* Zr<sub>2</sub>Se [P6<sub>3</sub>/mmc], (11-20)-plane biaxial strain: +1.5%, cell clamped out of plane: GFN1-xTB (tight binding) (remark: doubtful: it relaxed to a cell whose proportions differ from the given one's by over 8%) N(E) within ~0.2 eV of E<sub>F</sub> 4.345 states/eV per atom, E<sub>strain</sub> 6.527 meV atom⁻¹, mean biaxial stress (tension positive) 1.378 GPa
* Ta<sub>3</sub>Mo [P4/nmm]: r2SCAN+SOC N(E) within ~0.2 eV of E<sub>F</sub> 1.098 states/eV per atom
* ScAuAg<sub>2</sub> [I4/mmm]: optB88-vdW N(E) within ~0.2 eV of E<sub>F</sub> 0.449 states/eV per atom, average Fermi velocity 4.984 10⁵ m/s
* AgCuPS<sub>4</sub> [I-4]: OFR2 N(E) within ~0.2 eV of E<sub>F</sub> 0.668 states/eV per atom
* CaGe [Cmcm]: DFT (LDA) N(E) within ~0.2 eV of E<sub>F</sub> 0.455 states/eV per atom
* Ti<sub>4</sub>GaO<sub>2</sub>S [P-6m2]: AM05 N(E) within ~0.2 eV of E<sub>F</sub> 0.736 states/eV per atom
* SrMnCoP<sub>2</sub> [I-4m2]: BLYP N(E) within ~0.2 eV of E<sub>F</sub> 0.495 states/eV per atom
* YV2Ga2 [I4/mmm], at 15 GPa: WC N(E) within ~0.2 eV of E<sub>F</sub> 0.928 states/eV per atom
* TaTi<sub>4</sub>C<sub>5</sub> [I4/m]: HSE12s N(E) within ~0.2 eV of E<sub>F</sub> 0.149 states/eV per atom
* SrMg<sub>2</sub>InZn [I4mm]: MS-B86bl N(E) within ~0.2 eV of E<sub>F</sub> 0.603 states/eV per atom
* ruthenium monosilicide [P2<sub>1</sub>/c]: DFT-PBEsol N(E) within ~0.2 eV of E<sub>F</sub> 0.537 states/eV per atom
* ZnCu<sub>5</sub> [P4/mmm]: DFT-PBEsol N(E) within ~0.2 eV of E<sub>F</sub> 0.301 states/eV per atom, orientationally averaged unscreened plasma frequency 8.334 eV, ħω_p,ab 8.398 eV, c-axis Drude plasma frequency 8.205 eV, orientationally averaged ρλ figure of merit 7.485 10⁻¹⁶ Ω m², bulk resistivity × MFP, basal plane 7.158 10⁻¹⁶ Ω m²
* BaAg<sub>2</sub>MoS<sub>4</sub> [I222]: AM05 (remark: not the ground state) N(E) within ~0.2 eV of E<sub>F</sub> 0.291 states/eV per atom, spin polarization P close to the Fermi level 37.44 %, maximum local spin moment 1.290 μ_B
* Mg<sub>3</sub>Au<sub>3</sub>Ge [R-3m]: DFT-r2SCAN N(E) within ~0.2 eV of E<sub>F</sub> 0.320 states/eV per atom
* Ti<sub>2</sub>RhPtGa<sub>2</sub> [P-6m2]: DFT-r2SCAN N(E) within ~0.2 eV of E<sub>F</sub> 0.574 states/eV per atom
* TaZnAl<sub>2</sub> [P4/mmm]: DFT-HSE06 N(E) within ~0.2 eV of E<sub>F</sub> 0.329 states/eV per atom, average Fermi velocity 7.724 10⁵ m/s